At the GGA-PBE level, an iron dopant on a tungsten site in TaWTe₄ [P6̄m2] (substituted fraction x = 1/4) shows a density of states within about 0.4 eV of the Fermi energy of 0.517 states/eV per atom, a spin polarization around the Fermi energy of 14.83 %, a net spin magnetic moment per cell of 1.532 μB and a largest single-site spin moment (m_max) of 2.050 μB.
At the r²SCAN level, SnSi3 [P3m1] shows an enthalpy of formation of 0.15 eV/atom.
According to GGA-PBE, hcp Co [P63/mmc] has a magnetic moment per atom of 1.55 Bohr magnetons per atom. When Co (P63/mmc) is measured, the saturation moment per atom is 1.715 μB (extrapolated to 0 K).
At the GGA-PBE level, the (001) surface of scheelite-type PbWO4 [I41/a] (8.9 Å film) shows a VBM depth below vacuum of 6.81 eV.
At the GGA-PBE level, a neutral Se vacancy in KFeSe2 [C2] (32-atom cell) shows a net spin magnetic moment per cell of 0.000 μB and a largest single-site spin moment (m_max) of 3.078 μB.
According to GGA-PBEsol, a (110) film of CdGeAs₂ (cadmium germanium arsenide) (around 8 Å in thickness, indices relative to the ordered structure's axes, outermost As exchanged for P) has a mean NN distance of 2.417 Å, a z_max − z_min of the atomic positions of 7.003 Å and a nearest-neighbour separation between a substitutional atom and the host film of 2.235 Å.
At the HSE06@PBE level, a (100)-oriented surface of ordered In₀.₅Ga₀.₅P [Pmn2₁] (d_slab = 10.0 Å) shows a CBM depth below vacuum of 3.98 eV.
At the LAK level, TaGeSi [Cm] shows a density of states within about 0.4 eV of the Fermi energy of 0.255 states/eV per atom.
According to MACE-MPA-0 (machine-learned potential), ZnHgSSe [R3m] (remark: without LO-TO splitting) has a highest optical phonon frequency at Γ of 272 1/cm.
According to PET-OMat-S (machine-learned potential), NiCoHfSi₂ [P4/nmm] has a bulk modulus B of 180 GPa.
According to GGA-PBEsol, an oxygen dopant on a nitrogen site in WHfN₂ [P6̄m2] (substituted fraction x = 1/18) has a ΔE_sub of -0.36 eV.
According to PET-OMAD-S (machine-learned potential), a neutral Se vacancy (site 1 of 5) in Sn3SSe5 [P3m1] (36-atom cell, from the pure elements) (remark: doubtful: it includes the strain energy of another functional's geometry) has a formation energy of 1.33 eV.
At the r²SCAN level, a (001)-oriented surface of CoFe₄ [C2/c] (d_slab = 6.6 Å) (remark: doubtful: it includes the strain energy of another functional's geometry) shows a specific surface energy of 3.94 J/m2.
At the GGA-PBEsol level, a (110)-oriented surface of AlCuNiAg [P4mm] (d_slab = 6.2 Å) shows a specific surface energy of 1.51 J/m2.
According to HSE, a sheet of CuC₂N₂S₂ [P1̄] (1 layer thick) (remark: not the ground state) has a magnetic moment per atom of 0.14 Bohr magnetons per atom.
At the PBE+D3(BJ) level, a (112̄0)-oriented surface of ZnAgLaAs₂ [P3m1] (d_slab = 6.4 Å) shows a VBM depth below vacuum of 3.81 eV.
At the GGA-PBEsol level, GaScO₃ [R3c] shows an enthalpy of mixing ΔH_mix from the R3̄c end members Sc₂O₃ and Ga₂O₃ of 29.25 meV per atom.
According to GGA-PBE, a neutral antimony monovacancy in La₅Sb₃ [P6₃/mcm] (supercell size: 32 atoms) has a density of states within about 0.4 eV of the Fermi energy of 1.152 states/eV per atom.
According to GFN1-xTB (tight binding), ordered GaP₀.₅As₀.₅ [Cm] has an atomic volume of 23.2 A^3/atom.
According to rSCAN, ordered SnS₀.₅Se₁.₅ [C2/m] (remark: doubtful) has an electron effective mass of 0.30 m0.
According to HSE06@PBE, a sheet of Ge2BiSb3Te8 [Pm] (1 layer) has a calculated energy gap of 0.69 eV.
At the PBE+D3(BJ) level, neutral antisite selenium on the sulfur sublattice in ordered InSe₀.₅S₀.₅ [R3m] (28-site supercell, all Δμ = 0 relative to the elemental phases) shows a formation energy of 0.22 eV.
According to SCAN, a (0001)-oriented surface of corundum-type gallium(III) oxide (d_slab = 9.0 Å) (remark: doubtful: it includes the strain energy of another functional's geometry) has a specific surface energy of 1.29 J/m2.
According to rev-vdW-DF2, an arsenic dopant on a tellurium site (next to 6 Ge) in Sc₂Ge₂Te₅ [P3̄m1] (substituted fraction x = 1/20) (remark: doubtful) has a unit cell dimension c of 17.01 Å.